First-principles data

- borophosphosilicate glass with three B and two P to 14 Si (modelled as Si28B6P4O75), one Cl2 molecule, at one cell's bottleneck, in a ring of 8 Si, 1 B, 2 P and 11 O atoms, centred 1.82 Å from the nearest atom of the undisturbed glass, closest contact Cl to O 2.68 Å: PBE0-D3(BJ) on r2SCAN+rVV10 geometries (remark: not checked against measurements; the glass is a bond-switching model) barrier to permeation (highest point of the easiest path through the glass, relative to the free gas) 1.15 eV, barrier to diffusion (highest point of the easiest path through the glass, relative to the lowest site) 1.56 eV
- a-SiO₂ (4.1 OH/nm²), Cl atom (in ClSb; bonded to Sb) of the adsorbed product of the step O-H* + O-SbCl2* → (O)2SbCl* + HCl (earlier: SbCl3 binds at O-H and loses Cl as HCl), at a coverage of 0.69/nm²: HSE06 ΔSCF on r2SCAN+rVV10 geometries (remark: its lab check passed, but had no case like this; one small patch, and a learned potential made the glass; the surface is metastable, as it has a lower form; the product may have lower forms; less sure, as electrons probably drifted into a level that the hole pulls down) core-level Cl 2p3/2 binding energy (from the vacuum level of the adsorbate-free surface, calibrated to one measured line) 204.97 eV
- Cl substituting for Si at the coincidence interface of tetragonal MoSi₂(110) with N-terminated wurtzite AlN(0001̄), one solute per 0.71 nm² of interface, lattice-matched at 4:9 surface cells with a 0.1° twist, mismatch strain of -2.8% and -3.1% taken up by AlN: DFT (r2SCAN) (remark: not checked against measurements; an idealized interface, with no sites tried inside the AlN; the conductor would break within itself first; the fracture surfaces are metastable; includes a transfer of charge that parted faces wouldn't have) free-surface segregation energy from a substitutional site in bulk MoSi2 (negative if bound) (solute on the AlN fracture surface) -4.23 eV
- monoclinic ZrO₂ [P2₁/c, no. 14], Ti_Zr-Ca_Zr complex, charge -1, spin 1/2, about C1 symmetry, nucleus: Zr with 7 O at 2.05 to 2.22 Å, 2.2 Å from the atom with the most spin: hybrid DFT (HSE06) (remark: this charge is never the stable one) quadrupole coupling eQVzz/h of ⁹¹Zr -22.9 MHz, field-gradient asymmetry η 0.56, net spin on the atom (in its Voronoi cell) -0.006 electrons, net s spin on the atom (in its PAW sphere) -0.001 electrons, net p spin on the atom (in its PAW sphere) -0.001 electrons, net d spin on the atom (in its PAW sphere) -0.004 electrons
- Ta(110) (clean surface), surface Ta atom (bonded to H and 10 Ta, and to C and Al of the adsorbate; 0.1 Å above the adsorbate-free surface's top heavy atom; one of 2 alike) beside the adsorbed product of the step AlMe2* → AlMe* + Me* (earlier: AlMe3 monomer dissociates at its bond to Me), at a coverage of 0.81/nm²: PBEsol ΔSCF on r2SCAN+rVV10 geometries (remark: its lab check passed, but had no case like this; the product may have lower forms) core-level Ta 4f7/2 binding energy (from the Fermi level, calibrated to one measured line) 21.90 eV, core-level Ta 4f7/2 binding-energy shift (relative to the substrate's own line) 0.33 eV
- amorphous 3:2:1 indium-gallium-zinc oxide, O atom (bonded to 2 In and 1 Ga; 3.40 Å from the defect) at interstitial H (charge -1; as a hydroxyl; nearest metals Ga at 2.3 Å, Ga at 2.6 Å, Zn at 2.6 Å, Ga at 2.7 Å and In at 2.9 Å): HSE06 on r2SCAN geometries (remark: such values missed their lab check; a learned potential made the glass; it may ionize in a larger cell; metals trap two of the electrons, and in HSE06 such forms are almost never as stable as charge +1) quadrupole coupling C_Q of ¹⁷O 3.90 MHz
- Pca2₁ HfO₂ with Mg on 3.12% and W on 3.12% of the cation sites, zero stress, single Hf₃₀MgWO₆₄ SQS, homogeneous polarization switching via Pbcm, O ions crossing the cation planes: r2SCAN+rVV10 mean travel of the anions relative to the cations 0.698 Å, effective charge of an anion over its travel -2.04 e
- GaAs (110) surface, otherwise clean, reaction CH3* + H* → CH4(g) (recombinative desorption) at two bonded surface atoms (In-CH3 and As-H), in-plane supercell area 1.35 nm²: ωB97M-V//r2SCAN+rVV10 (remark: r2SCAN+rVV10 missed its lab check on barriers; a higher saddle may lie on the way) activation barrier 1.85 eV, reverse barrier (from the adsorbed products) 2.39 eV
- metathesis reaction RuOF₄ + SiH₂I₂ → RuOF₃I + SiH₂FI in the gas phase: ωB97M-V//ωB97X-D3(BJ) Eckart tunneling factor at the highest transition state (100 °C) 1, Eckart tunneling factor at the highest transition state (200 °C) 1, Eckart tunneling factor at the highest transition state (300 °C) 1, Eckart tunneling factor at the highest transition state (400 °C) 1
- migration of atomic hydrogen into the Ru(101̄5) stepped surface, at 9.9 H nm⁻² (10 in the cell), for the most weakly bound atom with the others left on the surface: lowest-energy site within 2.15 Å → lowest-energy site 2.15 to 4.3 Å deep, tunneling ignored: BEEF-vdW + harmonic transition-state theory on rescaled rev-vdW-DF2 geometries and vibrations (remark: not checked against measurements) log10 of the rate constant in s⁻¹ (200 °C) 5.5, log10 of the rate constant in s⁻¹ (300 °C) 6.8, log10 of the rate constant in s⁻¹ (400 °C) 7.8
- cubic Sc₂O₃, Hᵢ-V_O complex, charge 0, C1 symmetry, local vibrational mode: the 2nd highest of 2: DFT (r2SCAN) (remark: the H fills the vacancy) isotope shift of the harmonic wavenumber (D in place of the defect's H) -271.1 cm-1, harmonic H/D wavenumber ratio (D in place of the defect's H) 1.373
- amorphous In2O3, In atom (bonded to 6 O; 2.86 Å from the defect) at an O vacancy holding two H (charge +2; as one H on metal and a hydroxyl; the missing O was bonded to 3 In; nearest metals In at 2.2 Å, In at 2.3 Å, In at 2.4 Å, In at 3.2 Å and In at 3.2 Å): DFT (r2SCAN) (remark: not checked against measurements; a learned potential made the glass; without the cell's charged background, about 0.2 eV higher per unit of positive charge; with the core hole its sign may differ) initial-state In 1s binding-energy shift (relative to its element's mean in the defect-free film) 0.19 eV, initial-state In 1s binding-energy shift (relative to the same atom without the defect) 0.13 eV
- AlAs, Fe_Al, lowest-energy configuration for each charge state: DFT (r2SCAN) (remark: not checked against measurements) relaxation volume (charge 0) -0.8 Å³, slope of the formation energy with tensile biaxial strain in the (001) plane (charge 0) 4 meV/%, slope of the formation energy with tensile strain under uniaxial stress along [110] (charge 0) 2 meV/%
- cubic Y₂O₃ [Ia3̄, no. 206], Si_Y-Si_Y complex, charge +1, spin 1/2, on the Y site with 6 O at a mean 2.28 Å and the Y site with 6 O at a mean 2.28 Å, about C1 symmetry, nucleus: Si with 4 O at 1.66 to 1.69 Å, part of the defect, 3.78 Å from the atom with the most spin: PBEsol on HSE06 geometries (remark: this charge is never the stable one; the isotropic part lacks core polarization) isotropic ²⁹Si hyperfine coupling a -27.9 MHz, axial ²⁹Si hyperfine coupling b (A∥ = a + 2b) -0.60 MHz
- hexagonal La₂O₃ [P3̄m1, no. 164], Bi_La, charge +1, spin 1/2, about C3v symmetry, nucleus: O with 1 Bi at 2.14 Å and 3 La at 2.42 to 2.43 Å, 2.75 Å from the atom with the most spin: hybrid DFT (HSE06) (remark: this charge is never the stable one) isotropic ¹⁷O hyperfine coupling a 5.41 MHz, axial ¹⁷O hyperfine coupling b (A∥ = a + 2b) -0.78 MHz, quadrupole coupling eQVzz/h of ¹⁷O -3.84 MHz, field-gradient asymmetry η 0.00, net spin on the atom (in its Voronoi cell) -0.002 electrons, net s spin on the atom (in its PAW sphere) -0.001 electrons
- sphalerite-structure AlN:(In,La) with 8.33 at.% In and 8.33 at.% La relative to all cations, σ = 0, single SQS configuration, Al₄₀In₄La₄N₄₈: DFT (LDA) (remark: not checked against measurements) lattice constant a 4.483 Å